We ran rev-vdW-DF2 on CH₃CH₂I adsorbed on CH₂CHCH₂-precovered Ru(0001) with 2.9 CH₂CHCH₂ per nm² (1.02 nm² cell) (remark: this method missed its lab check on clean surfaces) and found that its adsorption energy (negative values indicate binding) is -1.15 eV and its change in adsorption energy relative to the clean surface (positive = weaker binding) is 0.28 eV. We ran PBE0-D3(BJ)/SMD//B3LYP-D4 on scission of the boron–oxygen bond of B(OH)F-OSi(OH)₃, a cluster model of borosilicate glass, by HF₂⁻ accompanied by NH₄⁺ in water (3 further explicit waters, etchant at 1 mol/L, its parts already together, associative path) (remark: this method missed its lab check) and found that its ΔG of the reactant complex vs. separated reactants (25 °C) is -0.6 kJ mol⁻¹, its first transition-state free energy referenced to the reactants at infinite separation (boron–fluorine bond formation, 25 °C) is 20.1 kJ mol⁻¹, its relative free energy ΔG of the adduct IM1 at 25 °C (separated reactants taken as zero) is -24.6 kJ mol⁻¹, its G_rel of the 2nd TS (H transfer, 25 °C, reference: reactants at infinite separation) is 3.7 kJ mol⁻¹, its Gibbs free energy change from the separated reactants to the second intermediate, an adduct, at 25 °C is 4.0 kJ mol⁻¹ and its ΔG_PC relative to isolated reactants (T = 25 °C) is -39.8 kJ mol⁻¹. When Ir_{Ti} in rutile (TiO₂) (charge +1, spin 1, about D2h symmetry, nucleus: Ir with 6 O at 1.91 to 1.97 Å, part of the defect and with the most spin) is calculated with HSE06 (remark: transition-metal guests' couplings missed their lab check; much of the isotropic part may be the PAW potential's error; the PAW potential made test molecules' isotropic parts too large; the orbital term is left out, and may be large; the isotropic part lacks core polarization; in a test radical the isotropic part was over 25% off the all-electron value), the ¹⁹³Ir A-tensor principal component of least magnitude is -57.6 MHz, the ¹⁹³Ir A-tensor principal component (middle by magnitude) is -87.9 MHz and the principal ¹⁹³Ir hyperfine coupling constant (largest in magnitude) is -90.0 MHz. When a surface Al atom (bonded to 3 O, and to Cl of the adsorbate; 0.4 Å above the adsorbate-free surface's top heavy atom; Al-O 1.72 to 1.75 Å, Al-adsorbate Cl 2.28 Å; one of 3 alike) beside the adsorbed product of the step SiCl3* → SiCl2* + Cl* (earlier: Si2Cl6 dissociates at its bond to SiCl3; SiCl3 = trichlorosilyl) on pristine α-Al₂O₃(0001) (coverage 0.73 per nm²) is calculated with PBEsol ΔSCF on r2SCAN+rVV10 geometries (remark: its lab check passed, but had no case like this; the product may have lower forms), the Al 2p3/2 BE shift from the substrate signal is -0.16 eV.